Er3Ru2Ge3 (Cmcm)
functional: DFT-r2SCAN
resistivity times mean free path along worst axis: 50.0 ×10⁻¹⁶ Ω m²

Ca₂MnPd₉ (P4/mmm)
functional: DFT-r2SCAN
resistivity times mean free path along worst axis: 18.2 ×10⁻¹⁶ Ω m²
spin polarisation of current: 5 %

ScTi2Co9 (R-3m)
functional: DFT-r2SCAN
resistivity times mean free path along worst axis: 15.2 ×10⁻¹⁶ Ω m²
spin polarisation of current: 53 %

LiPdGa (P3̄m1)
functional: DFT-r2SCAN
resistivity times mean free path along worst axis: 10.5 ×10⁻¹⁶ Ω m²

La4HfAs5 (I4)
functional: r2SCAN+rVV10
resistivity times mean free path along worst axis: 41.2 ×10⁻¹⁶ Ω m²

YCu₄Al (Cmmm)
functional: DFT-r2SCAN
resistivity times mean free path along worst axis: 11.9 ×10⁻¹⁶ Ω m²

LaAgAl₃ (I4̄m2)
functional: DFT-r2SCAN
resistivity times mean free path along worst axis: 25.1 ×10⁻¹⁶ Ω m²

Ni4IrZn3 (Pmma)
functional: DFT-r2SCAN
resistivity times mean free path along worst axis: 32.1 ×10⁻¹⁶ Ω m²

La₂IrIn (P4/mmm)
functional: DFT-r2SCAN
resistivity times mean free path along worst axis: 28.6 ×10⁻¹⁶ Ω m²

Mn₂TaAl (P4/mmm)
functional: DFT-r2SCAN
resistivity times mean free path along worst axis: 16.9 ×10⁻¹⁶ Ω m²
spin polarisation of current: 60 %

V₂Ni₉Cu (P4/mmm)
functional: DFT-r2SCAN
resistivity times mean free path along worst axis: 30.7 ×10⁻¹⁶ Ω m²
spin polarisation of current: -11 %

NbBi₂ (C2/m)
functional: r2SCAN+rVV10
resistivity times mean free path along worst axis: 91.9 ×10⁻¹⁶ Ω m²

Mn₅S₆ (C2/m)
functional: DFT-r2SCAN
resistivity times mean free path along worst axis: 55.8 ×10⁻¹⁶ Ω m²

VPd₃ (P6₃/mmc)
functional: DFT-r2SCAN
resistivity times mean free path along worst axis: 16.9 ×10⁻¹⁶ Ω m²

Y₄AlS₃ (Cmmm)
functional: DFT-r2SCAN
resistivity times mean free path along worst axis: 29.2 ×10⁻¹⁶ Ω m²

Sc₃ZrGe₂C₂ (P3m1)
functional: DFT-r2SCAN
resistivity times mean free path along worst axis: 613 ×10⁻¹⁶ Ω m²